According to rVV10, a sheet of rhombohedral CrCl3 (N = 2 layers) has a cleaving energy of 0.27 J m⁻².

At the vdW-DF-C09 level, a sheet of tetragonal SnO (layer count 1) shows a cleaving energy of 0.62 J m⁻².

At the PBE+D3(BJ) level, a sheet of S2 Se4 Sn3 (space group C2/m) (layer count 1) shows a cleaving energy of 0.34 J m⁻².

According to rev-vdW-DF2, a sheet of alpha-GeSe (N = 3 layers) (remark: doubtful) has a cleaving energy of 0.47 J m⁻².

At the PBE+D3(BJ) level, a sheet of Bi1 S3 Sb1 (space group R3m) (N = 2 layers) shows a cleaving energy of 0.35 J m⁻².

According to vdW-DF-C09, a sheet of Hf2ZrSe6 (space group C2/m) (2 layers) has a cleaving energy of 0.43 J m⁻².

According to PET-OMAD-S+D3(BJ) (machine-learned potential), a sheet of Bi2 Te3 (space group R-3m) (layer count 1) has a cleaving energy of 0.71 J m⁻².

At the PET-OMat-S+D3(BJ) (machine-learned potential) level, a sheet of Bi1 C2 Nb1 (space group R3m) (N = 2 layers) shows a cleaving energy of 0.61 J m⁻².

At the PBE+D3(BJ) level, a sheet of Mo1 S1 Se1 (space group P-3m1) (N = 3 layers) shows a cleaving energy of 0.57 J m⁻².

At the PBE+D3(BJ) level, a sheet of 2H ε-GaSe (N = 4 layers) shows a cleaving energy of 0.30 J m⁻².

At the MACE-MPA-0+D3(BJ) (machine-learned potential) level, a sheet of Sb1 Sc1 Se2 Te1 (space group R3m) (N = 3 layers) shows a cleaving energy of 0.52 J m⁻².

At the PBE+D3(BJ) level, a sheet of WVS4 (space group C2/m) (1 layer) shows a cleaving energy of 0.59 J m⁻².